We ran r²SCAN on Sr<sub>2</sub>AlGe<sub>3</sub> (Pnma, orthorhombic) and found that its distance between nearest germanium atoms is 2.49 angstrom, its nearest-neighbour bond length d(Al–Ge) is 2.58 angstrom and its nearest-neighbour bond length d(Sr–Ge) is 3.12 angstrom. We ran r²SCAN on NiCu<sub>2</sub>Sn<sub>4</sub> (C2/m, monoclinic) and found that its nearest-neighbour bond length d(Ni–Sn) is 2.54 angstrom and its distance between nearest copper atoms is 2.63 angstrom. When Ag2PdSn (F-43m) is calculated with r²SCAN, the distance between nearest silver atoms is 2.84 angstrom, the nearest-neighbour bond length d(Ag–Pd) is 2.84 angstrom and the nearest-neighbour bond length d(Pd–Sn) is 2.84 angstrom. When RbPrSiTe<sub>4</sub> (P2<sub>1</sub>/m, monoclinic) is calculated with r2SCAN+rVV10, the nearest-neighbour bond length d(Si–Te) is 2.48 angstrom, the nearest-neighbour bond length d(Pr–Te) is 3.21 angstrom and the nearest-neighbour bond length d(Rb–Te) is 3.61 angstrom. When La8Sb3AsTe4 (R-3m) is calculated with r2SCAN+rVV10, the nearest-neighbour bond length d(La–As) is 3.10 angstrom, the nearest-neighbour bond length d(La–Sb) is 3.19 angstrom and the nearest-neighbour bond length d(La–Te) is 3.26 angstrom. We ran r²SCAN on K3InW2O9 (P-3m1) and found that its nearest-neighbour bond length d(W–O) is 1.85 angstrom, its nearest-neighbour bond length d(In–O) is 2.14 angstrom and its nearest-neighbour bond length d(K–O) is 2.80 angstrom. We ran r²SCAN on Na<sub>2</sub>CeUS<sub>4</sub> (P2/m, monoclinic) and found that its nearest-neighbour bond length d(U–S) is 2.82 angstrom, its nearest-neighbour bond length d(Ce–S) is 2.86 angstrom and its nearest-neighbour bond length d(Na–S) is 2.94 angstrom. When Y6CrTe2 (P-62m) is calculated with r2SCAN+rVV10, the nearest-neighbour bond length d(Y–Cr) is 2.92 angstrom and the nearest-neighbour bond length d(Y–Te) is 3.19 angstrom. When ordered K<sub>0.5</sub>Na<sub>0.5</sub>BaBO<sub>3</sub> (C2/m, monoclinic) is calculated with r²SCAN, the nearest-neighbour bond length d(B–O) is 1.38 angstrom, the nearest-neighbour bond length d(Na–O) is 2.33 angstrom, the nearest-neighbour bond length d(K–O) is 2.61 angstrom and the nearest-neighbour bond length d(Ba–O) is 2.79 angstrom. We ran r²SCAN on Cr<sub>2</sub>Ni<sub>9</sub>Ga (P4/mmm, tetragonal) and found that its nearest-neighbour bond length d(Cr–Ni) is 2.49 angstrom, its nearest-neighbour bond length d(Ni–Ga) is 2.49 angstrom and its distance between nearest nickel atoms is 2.49 angstrom. When CaSc (P4/nmm, tetragonal) is calculated with r²SCAN, the distance between nearest scandium atoms is 3.13 angstrom and the nearest-neighbour bond length d(Ca–Sc) is 3.57 angstrom. When Y3Ni2Ge7 (Cmmm) is calculated with r²SCAN, the nearest-neighbour bond length d(Ni–Ge) is 2.30 angstrom and the nearest-neighbour bond length d(Y–Ge) is 2.96 angstrom. We ran r²SCAN on V4ZnAsN2 (P-6m2) and found that its nearest-neighbour bond length d(V–N) is 2.00 angstrom, its nearest-neighbour bond length d(V–As) is 2.54 angstrom and its nearest-neighbour bond length d(V–Zn) is 2.73 angstrom. We ran r²SCAN on Ni<sub>3</sub>Pd<sub>3</sub>Sn<sub>2</sub> (Pmmm, orthorhombic) and found that its nearest-neighbour bond length d(Ni–Pd) is 2.66 angstrom and its nearest-neighbour bond length d(Ni–Sn) is 2.68 angstrom. When MnPd9Cu2 (P4/mmm) is calculated with r²SCAN, the nearest-neighbour bond length d(Pd–Cu) is 2.70 angstrom, the distance between nearest palladium atoms is 2.71 angstrom and the nearest-neighbour bond length d(Mn–Pd) is 2.73 angstrom. We ran r2SCAN+rVV10 on BaLa<sub>3</sub>Se<sub>4</sub> (P6<sub>3</sub>/mmc, hexagonal) and found that its nearest-neighbour bond length d(La–Se) is 3.03 angstrom and its nearest-neighbour bond length d(Ba–Se) is 3.25 angstrom. We ran r2SCAN+rVV10 on Hg2IBr (I4mm) and found that its distance between nearest mercury atoms is 2.60 angstrom, its nearest-neighbour bond length d(Hg–Br) is 2.61 angstrom and its nearest-neighbour bond length d(Hg–I) is 2.74 angstrom. We ran r²SCAN on KRh(SeO4)2 (R-3) and found that its nearest-neighbour bond length d(Se–O) is 1.62 angstrom, its nearest-neighbour bond length d(Rh–O) is 2.02 angstrom and its nearest-neighbour bond length d(K–O) is 2.93 angstrom. When La<sub>2</sub>PtCu<sub>3</sub> (Pmm2, orthorhombic) is calculated with r²SCAN, the distance between nearest copper atoms is 2.43 angstrom, the nearest-neighbour bond length d(Pt–Cu) is 2.56 angstrom, the nearest-neighbour bond length d(La–Cu) is 3.11 angstrom and the nearest-neighbour bond length d(La–Pt) is 3.13 angstrom. When Sr<sub>2</sub>PtBi<sub>2</sub> (C2/m, monoclinic) is calculated with r2SCAN+rVV10, the nearest-neighbour bond length d(Pt–Bi) is 2.77 angstrom and the nearest-neighbour bond length d(Sr–Pt) is 3.31 angstrom. We ran r²SCAN on Ca<sub>3</sub>GaN<sub>3</sub> (Cmcm, orthorhombic) and found that its nearest-neighbour bond length d(Ga–N) is 1.88 angstrom and its nearest-neighbour bond length d(Ca–N) is 2.30 angstrom. We ran r²SCAN on Ti<sub>9</sub>O<sub>2</sub>N<sub>4</sub> (P-3c1, trigonal) and found that its nearest-neighbour bond length d(Ti–N) is 2.05 angstrom and its nearest-neighbour bond length d(Ti–O) is 2.10 angstrom. When Fe<sub>2</sub>AsI<sub>8</sub> (Cm, monoclinic) is calculated with r2SCAN+U+rVV10, the nearest-neighbour bond length d(Fe–I) is 2.51 angstrom and the nearest-neighbour bond length d(As–I) is 2.77 angstrom. When MgZrSb (I4/mmm, tetragonal) is calculated with r²SCAN, the nearest-neighbour bond length d(Mg–Sb) is 2.89 angstrom and the nearest-neighbour bond length d(Zr–Sb) is 3.05 angstrom. When Ni<sub>2</sub>ZrSn (Fm-3m, cubic) is calculated with r²SCAN, the nearest-neighbour bond length d(Ni–Sn) is 2.71 angstrom and the nearest-neighbour bond length d(Ni–Zr) is 2.71 angstrom. When Sr<sub>3</sub>OsN<sub>3</sub> (Cmcm, orthorhombic) is calculated with r²SCAN, the nearest-neighbour bond length d(Os–N) is 1.87 angstrom and the nearest-neighbour bond length d(Sr–N) is 2.51 angstrom. We ran r²SCAN on RaH<sub>2</sub> (P6<sub>3</sub>/mmc, hexagonal) and found that its nearest-neighbour bond length d(Ra–H) is 2.66 angstrom. We ran r²SCAN on Ca<sub>6</sub>Pt<sub>2</sub>O (P2<sub>1</sub>/c, monoclinic) and found that its nearest-neighbour bond length d(Ca–O) is 2.37 angstrom and its nearest-neighbour bond length d(Ca–Pt) is 2.85 angstrom. We ran r2SCAN+rVV10 on IrICl2 (P-1) and found that its nearest-neighbour bond length d(Ir–Cl) is 2.35 angstrom and its nearest-neighbour bond length d(Ir–I) is 2.62 angstrom. When Gd<sub>7</sub>CoI<sub>12</sub> (P1, triclinic) is calculated with r2SCAN+rVV10, the nearest-neighbour bond length d(Gd–Co) is 2.59 angstrom and the nearest-neighbour bond length d(Gd–I) is 3.05 angstrom. We ran r²SCAN on LiTiVO<sub>5</sub> (C2/c, monoclinic) and found that its nearest-neighbour bond length d(V–O) is 1.70 angstrom, its nearest-neighbour bond length d(Ti–O) is 1.89 angstrom and its nearest-neighbour bond length d(Li–O) is 1.93 angstrom. We ran r²SCAN on CuSe<sub>2</sub>O<sub>5</sub> (Pbcn, orthorhombic) and found that its nearest-neighbour bond length d(Se–O) is 1.66 angstrom and its nearest-neighbour bond length d(Cu–O) is 1.95 angstrom.